Calculated properties

Within DFT-r2SCAN, InGa3Al4N2P6 (space group Cm) (+2.4% shear strain between [100] and [010]) is found to have an energy relative to the unstrained cell of 1.344 meV/atom and a shear stress of 0.952 GPa.
V₂TaS₄Se₂ (space group P3m1) was studied in rev-vdW-DF2, where its density of states within about 0.2 eV of the Fermi level equals 0.679 states/eV per atom, its spin polarisation near the Fermi level equals -34.13 % and its largest spin moment on one atom equals 0.761 μB.
Within DFT-PBEsol, Au₅Ni₄ (space group I4/mmm) (same cell size and shape as Pd₄Au₅) is found to have a density of states within about 0.2 eV of the Fermi level of 1.501 states/eV per atom and a largest spin moment on one atom of 0.372 μB.
NbHfPb₂O₆ (space group P4/mmm) was studied in DFT-HSE06, where its calculated band gap equals 0.00 eV.
Within PBEsol0, TiSrBaS₄ (space group P2₁/m) is found to have a calculated smallest direct gap of 3.881 eV.
carbon subsulfide (space group Cmce) (under +4.5% shear between [100] and [010]) was studied in HSE06+D3, where its calculated smallest direct gap equals 2.916 eV, its energy relative to the unstrained cell equals 0.259 meV/atom and its shear stress equals 0.076 GPa.
Within MACE-MPA-0 (machine-learned potential), Nb5MoCo4 (space group P4/mmm) (remark: without LO-TO splitting) is found to have a highest zone-center phonon of 220 cm⁻¹.
Within DFT-r2SCAN, WCd₃N₄ (space group I4̄2m) is found to have a volume of 15.2 Å³ per atom.
Within r2SCAN+SOC, AlMnSbS (space group R3m) (remark: not the ground state) is found to have a largest spin moment on one atom of 4.449 μB and a largest orbital moment on one atom, in size of 0.002 μB.
Within DFT-r2SCAN, chalcopyrite-type CuPN₂ ((100) in-plane biaxial strain of -0.8%) is found to have a volume of 9.5 Å³ per atom.
Within PET-MAD-S 1.6 (machine-learned potential), Ag2SiTe3 (space group Imm2) (remark: without LO-TO splitting) is found to have a highest zone-center phonon of 359 cm⁻¹.
Within DFT-r2SCAN, NiLaMg (space group C2/m) (pressurized to 2 GPa) is found to have a volume of 22.3 Å³ per atom.
Within LAK, C₄H₆Te₂ (space group Fdd2) (remark: doubtful) is found to have a hole mass (harmonic mean over directions) of 2.760 m_e.
Ag₂Ni₅Sb (space group I4/mmm) was studied in DFT-r2SCAN, where its formation energy equals 0.09 eV per atom.
SrBa2Te3 (space group P-3m1) was studied in DFT (LDA), where its hole mass (harmonic mean over directions) equals 0.350 m_e.
C₁₀H₁₀Au₂Cl₂N₂S₂ (space group P1̄) was studied in HSE06+D3, where its calculated band gap equals 3.11 eV.
Sc₂BaTe₄O₁₂ (space group P1̄) was studied in DFT-HSE06, where its calculated smallest direct gap equals 4.909 eV and its median energy of the optical transitions equals 8.846 eV.
Within DFT-r2SCAN, Pb3Sn2Se5 (space group I4/mmm) (+0.5% biaxial strain in the (001) plane) is found to have an energy relative to the unstrained cell of 0.561 meV/atom and a mean in-plane stress, positive in tension of 0.674 GPa.
Zn₃CdGeO₆ (space group R3m) was studied in SevenNet-l3i5 (machine-learned potential), where its lowest optical phonon at the zone centre (negative if imaginary) equals 40.51 cm⁻¹.
Within DFT (LDA), PtIrCoTi (space group P4₂22) is found to have a density of states within about 0.4 eV of the Fermi level of 1.142 states/eV per atom, a spin polarisation near the Fermi level of -40.29 % and a largest spin moment on one atom of 1.304 μB.
Within PET-OMat-S (machine-learned potential), SnRh₇ (space group Fm3̄m) is found to have a longitudinal speed of sound in a polycrystal of 5.607 km/s, a transverse speed of sound in a polycrystal of 3.091 km/s and an elastic Debye temperature of 418.6 K.
Within DFT-PBEsol, GaZn₂Ca (space group R3̄m) is found to have a formation energy of -0.23 eV per atom.
YGe₂TaO₈ (space group I4̄m2) (under uniaxial strain of +1.5% in the [001] direction) was studied in CHGNet 0.3.0 (machine-learned potential), where its energy relative to the unstrained cell equals 2.412 meV/atom and its uniaxial stress, positive in tension equals 4.200 GPa.
Mg6TiO8 (space group Fm-3m) (+1% uniaxial strain along [001]) was studied in LAK, where its hole mass (harmonic mean over directions) equals 1.971 m_e.